Simulation summary

We ran r²SCAN+rVV10 shifted to the HSE06 gap on monoclinic AuLiCl4 [C2/c] and found that its n_b(589 nm) is 1.96, its refractive index n at 589 nm for polarisation normal to (100) is 2.25 and its index of refraction along c at a wavelength of 589 nm is 2.37.
We ran r²SCAN shifted to the HSE06 gap on trigonal NpScZnO6 [P-31c] and found that its n_o(589 nm) is 2.45 and its index of refraction along c at a wavelength of 589 nm is 2.30.
We ran r²SCAN+rVV10 shifted to the HSE06 gap on Rb2B2Se7 [C2/c] and found that its n_b(589 nm) is 2.18, its refractive index at 15° from [001] at a wavelength of 589 nm is 2.22 and its refractive index at 589 nm in a direction 46° from the a axis is 2.73.
When trigonal FeCl3 [P312] is calculated with r²SCAN+U+rVV10 shifted to the HSE06 gap, the n_o(589 nm) is 2.28 and the index of refraction along c at a wavelength of 589 nm is 2.13.
When rhombohedral AmOF [R-3m] is calculated with r²SCAN shifted to the HSE06 gap, the n_o(589 nm) is 1.96 and the index of refraction along c at a wavelength of 589 nm is 1.90.
We ran r²SCAN+rVV10 shifted to the HSE06 gap on monoclinic C8H12N2O6 [P21] and found that its n_b(589 nm) is 1.51, its refractive index at 589 nm in a direction 17° from the a axis is 1.67 and its refractive index at 32° from [001] at a wavelength of 589 nm is 1.69.
We ran r²SCAN+rVV10 shifted to the HSE06 gap on monoclinic YTl3Sb2S6 [C2/m] and found that its n (λ = 589 nm, E nearly ⊥ bc) is 4.27, its n_b(589 nm) is 4.25 and its refractive index at 7° from [001] at a wavelength of 589 nm is 4.40.
When tetragonal GeF4 [I4/mmm] is calculated with r²SCAN+rVV10 shifted to the HSE06 gap, the n_o(589 nm) is 1.49 and the index of refraction along c at a wavelength of 589 nm is 1.53.
We ran r²SCAN shifted to the HSE06 gap on trigonal RhNiIO6 [P-31c] and found that its n_o(589 nm) is 2.57 and its index of refraction along c at a wavelength of 589 nm is 2.25.
We ran r²SCAN+rVV10 shifted to the HSE06 gap on orthorhombic HfAg2BaS4 [I222] and found that its index of refraction along a at a wavelength of 589 nm is 2.65, its n_b(589 nm) is 2.75 and its index of refraction along c at a wavelength of 589 nm is 2.72.
When Rb2CePd3S6 [Fmmm] is calculated with r²SCAN+rVV10 shifted to the HSE06 gap, the index of refraction along a at a wavelength of 589 nm is 3.68, the n_b(589 nm) is 2.94 and the index of refraction along c at a wavelength of 589 nm is 3.94.
We ran r²SCAN+rVV10 shifted to the HSE06 gap on trigonal PaHgSrCl6 [P-31c] and found that its n_o(589 nm) is 1.72 and its index of refraction along c at a wavelength of 589 nm is 1.71.
When monoclinic PtCeCl6 [C2/m] is calculated with r²SCAN shifted to the HSE06 gap+SOC, the n_b(589 nm) is 2.05, the index of refraction along c at a wavelength of 589 nm is 2.58 and the refractive index n at 589 nm for polarisation normal to (100) is 3.47.
When monoclinic RuHCl5 [C2/c] is calculated with r²SCAN+rVV10 shifted to the HSE06 gap, the n_b(589 nm) is 2.60, the refractive index at 15° from [001] at a wavelength of 589 nm is 2.64 and the refractive index at 589 nm in a direction 37° from the a axis is 3.17.
When RaGaSnH [P3m1] is calculated with r²SCAN+rVV10 shifted to the HSE06 gap, the n_o(589 nm) is 4.85 and the index of refraction along c at a wavelength of 589 nm is 4.08.
We ran r²SCAN shifted to the HSE06 gap on monoclinic PuYLi2S4 [P2/m] and found that its n (λ = 589 nm, E nearly ⊥ bc) is 2.45, its n_b(589 nm) is 2.82 and its refractive index at 8° from [001] at a wavelength of 589 nm is 2.81.